First-principles data

1. Si(100)(2×1) with two Br atoms per dimer (one on each Si), etch step (*Si)2(*SiBr)SiBr + HF(g) → (*Si)2SiBrF + *SiHBr (HF breaking the Si-Si dimer bond), simulation box with 1.18 nm² in-plane area: transition-state theory on RPBE//r2SCAN+rVV10 (remark: r2SCAN+rVV10 missed its lab check on barriers) log base 10 of the number of barrier crossings per second per open site from the gas at 25 °C and 1 Torr -35.2, log base 10 of the number of barrier crossings per second per open site from the gas at 250 °C and 1 Torr -18.8, log base 10 of the number of barrier crossings per second per open site from the gas at 600 °C and 1 Torr -10.0
2. SiO₂(101) (α-cristobalite, 4.9 single silanols/nm²), reaction O-GaEt2* + H → O-GaEt(CH2CH2)* + H2 (hydrogen abstraction by a radical; following O-H* + GaEt3 → O-GaEt2* + C2H6; the grafted Ga is bonded to one O and one OH of the surface), simulation box cross-sectional area: 1.63 nm2: transition-state theory on HSE06-D3(BJ)//r2SCAN+rVV10 (remark: not checked against measurements) decadic logarithm of the rate of passage over the barrier (s⁻¹ per empty site) starting from gas at 1 Torr and 100 °C 3.8, decadic logarithm of the rate of passage over the barrier (s⁻¹ per empty site) starting from gas at 1 Torr and 200 °C 4.2, decadic logarithm of the rate of passage over the barrier (s⁻¹ per empty site) starting from gas at 1 Torr and 300 °C 4.5, decadic logarithm of the rate of passage over the barrier (s⁻¹ per empty site) starting from gas at 1 Torr and 400 °C 4.7
3. H-terminated Ge(001)-(2×1), reaction AsH3(g) + H* → AsH2* + H2(g) (exchange with a surface group; the two bonds swap partners) at a surface Sn atom next to Ge, slab model with a 2.56 nm² lateral cell: transition-state theory on ωB97M-V//r2SCAN+rVV10 with a CCSD(T) cluster correction (remark: not checked against measurements) decadic logarithm of the rate per available site in 1/s, from the gas phase over the barrier, at 1 Torr and 300 °C -11.8, decadic logarithm of the rate per available site in 1/s, from the gas phase over the barrier, at 1 Torr and 400 °C -9.6, decadic logarithm of the rate per available site in 1/s, from the gas phase over the barrier, at 1 Torr and 500 °C -7.9, log10 k (s⁻¹) for barrier crossing from the adsorbed state, 300 °C -4.0, log10 k (s⁻¹) for barrier crossing from the adsorbed state, 400 °C -1.6, log10 k (s⁻¹) for barrier crossing from the adsorbed state, 500 °C 0.2
4. 4H-SiC(0001) surface terminated by one F on every topmost Si atom, etch step (*C)3SiF + F(g) → (*C)2SiF2 + *C• (F• breaking the Si-C back bond, from the Si side), periodic surface cell, 0.98 nm² in area: transition-state theory on r2SCAN+rVV10 (remark: this method missed its lab check on barriers; on the hexagonally stacked one of this polytype's two terraces; semilocal DFT tends to lower or remove radicals' barriers) log10 of the rate in s⁻¹ at which a free site reacts over the barrier with the gas at 1 Torr, 25 °C -1.6, log10 of the rate in s⁻¹ at which a free site reacts over the barrier with the gas at 1 Torr, 250 °C 0.7, log10 of the rate in s⁻¹ at which a free site reacts over the barrier with the gas at 1 Torr, 600 °C 2.0